* diamond cubic Si (Fd-3m), interstitial Zr, charge 0, spin 1, about C3v symmetry, nucleus: Si with 4 Si at 2.31 to 2.35 Å, 4.84 Å from the atom with the most spin, mean of 3 alike: hybrid DFT (HSE06) (remark: the ground state is unsure; not fully relaxed) spin density integrated over the atom's Voronoi cell 0.013 electrons, PAW-sphere s spin population of the atom 0.003 electrons, site-projected net spin of p character (PAW sphere) 0.001 electrons, d-projected spin magnetization within the atom's PAW sphere 0.002 electrons